DFT results

PBE+D3(BJ) predicts that the (010) facet of Sn2SiGe3 (space group No. 8) (8.4 Å film, hydrogen-capped) has an electron affinity of 3.53 eV.